DFT results

* gas-phase reaction ZrCp2Me2 → ZrCp2Me + Me: a collision-limit estimate on ωB97M-V//PBE0-D3(BJ) (remark: not checked against measurements) upper-limit estimate of log10(k∞ / s⁻¹) at T = 200 °C -9.7, upper-limit estimate of log10(k∞ / s⁻¹) at T = 300 °C -4.8, upper-limit estimate of log10(k∞ / s⁻¹) at T = 400 °C -1.3
* gas-phase reaction ZnHI → ZnH + I: a collision-limit estimate on ωB97M-V//PBE0-D3(BJ) (remark: not checked against measurements) upper-limit estimate of log10(k∞ / s⁻¹) at T = 200 °C -19.8, upper-limit estimate of log10(k∞ / s⁻¹) at T = 300 °C -13.6, upper-limit estimate of log10(k∞ / s⁻¹) at T = 400 °C -9.2
* gas-phase reaction LiEt → Li + Et: a collision-limit estimate on ωB97M(2)//PBE0-D3(BJ) (remark: not checked against measurements) upper-limit estimate of log10(k∞ / s⁻¹) at T = 200 °C -1.8, upper-limit estimate of log10(k∞ / s⁻¹) at T = 300 °C 1.4, upper-limit estimate of log10(k∞ / s⁻¹) at T = 400 °C 3.6
* gas-phase reaction SnMe3Et → SnMe3 + Et: a collision-limit estimate on CCSD(T)//PBE0-D3(BJ) (remark: not checked against measurements) upper-limit estimate of log10(k∞ / s⁻¹) at T = 200 °C -11.3, upper-limit estimate of log10(k∞ / s⁻¹) at T = 300 °C -5.9, upper-limit estimate of log10(k∞ / s⁻¹) at T = 400 °C -2.2
* gas-phase reaction InHCl2 → InCl2 + H: a collision-limit estimate on PBE0-D3(BJ) (remark: not checked against measurements) upper-limit estimate of log10(k∞ / s⁻¹) at T = 200 °C -13.2, upper-limit estimate of log10(k∞ / s⁻¹) at T = 300 °C -8.0, upper-limit estimate of log10(k∞ / s⁻¹) at T = 400 °C -4.4
* gas-phase reaction PPh3 → PPh2 + Ph: a collision-limit estimate on ωB97M-V//PBE0-D3(BJ) (remark: not checked against measurements) upper-limit estimate of log10(k∞ / s⁻¹) at T = 200 °C -17.5, upper-limit estimate of log10(k∞ / s⁻¹) at T = 300 °C -10.8, upper-limit estimate of log10(k∞ / s⁻¹) at T = 400 °C -6.1
* gas-phase reaction Ta(nPr)Cl4 → TaCl4 + nPr: a collision-limit estimate on PBE0-D3(BJ) (remark: not checked against measurements) upper-limit estimate of log10(k∞ / s⁻¹) at T = 200 °C -3.1, upper-limit estimate of log10(k∞ / s⁻¹) at T = 300 °C 1.0, upper-limit estimate of log10(k∞ / s⁻¹) at T = 400 °C 3.8
* gas-phase reaction Mg(OSiMe3)2 → Mg(OSiMe3) + OSiMe3: a collision-limit estimate on ωB97M-V//PBE0-D3(BJ) (remark: not checked against measurements) upper-limit estimate of log10(k∞ / s⁻¹) at T = 200 °C -34.1, upper-limit estimate of log10(k∞ / s⁻¹) at T = 300 °C -24.8, upper-limit estimate of log10(k∞ / s⁻¹) at T = 400 °C -18.2
* the gas-phase reaction Ta(O)Et3 → Ta(O)Et2 + Et: a collision-limit estimate on PBE0-D3(BJ) (remark: not checked against measurements) upper-limit estimate of log10(k∞ / s⁻¹) at T = 200 °C -13.9, upper-limit estimate of log10(k∞ / s⁻¹) at T = 300 °C -8.1, upper-limit estimate of log10(k∞ / s⁻¹) at T = 400 °C -4.0
* gas-phase reaction InH2(iBu) → InH2 + iBu: a collision-limit estimate on CCSD(T)//PBE0-D3(BJ) (remark: not checked against measurements) upper-limit estimate of log10(k∞ / s⁻¹) at T = 200 °C -9.6, upper-limit estimate of log10(k∞ / s⁻¹) at T = 300 °C -4.6, upper-limit estimate of log10(k∞ / s⁻¹) at T = 400 °C -1.1
* the gas-phase reaction [ZnH(OMe)]2 → 2 ZnH(OMe): a collision-limit estimate on ωB97M-V//PBE0-D3(BJ) (remark: not checked against measurements) upper-limit estimate of log10(k∞ / s⁻¹) at T = 200 °C -1.0, upper-limit estimate of log10(k∞ / s⁻¹) at T = 300 °C 2.2, upper-limit estimate of log10(k∞ / s⁻¹) at T = 400 °C 4.4
* the gas-phase reaction GeF4(NHMe2) → GeF4 + HNMe2: a collision-limit estimate on ωB97M(2)//PBE0-D3(BJ) (remark: not checked against measurements) upper-limit estimate of log10(k∞ / s⁻¹) at T = 200 °C 8.0, upper-limit estimate of log10(k∞ / s⁻¹) at T = 300 °C 9.8, upper-limit estimate of log10(k∞ / s⁻¹) at T = 400 °C 11.0